Compound, Space group, Theory, Magnetic moment per atom [μ_B/atom]
Zr6Ga2O, Fm-3m, DFT (r2SCAN), 0.0
Al11O15N, P1, r²SCAN+rVV10, 0.0